First-principles data

Q: What does DFT-PBEsol give for Y2GaSnGe [#11]?
A: The DOS within ~0.4 eV of EF is 0.535 states/eV per atom.

Task: estimate the r²SCAN+D3(BJ) result for ordered Ni5SiSe1.5S0.5 [#38].
Answer: DOS within ~0.4 eV of EF 0.541 states/eV per atom and mixing energy relative to Ni5SiSe2 and Ni5SiS2 in the I4/mmm structure -0.530 meV/atom

Q: What does DFT-PBEsol give for a Cd-on-In substitution (Cd_In) (14-fold site) in Y5AgIn4 [#123] (1 in every 16 substituted)?
A: The DOS within ~0.4 eV of EF is 0.729 states/eV per atom.

Q: What does DFT (r2SCAN) give for Ag3Zn2Al6 [R-3m]?
A: The DOS within ~0.4 eV of EF is 0.312 states/eV per atom.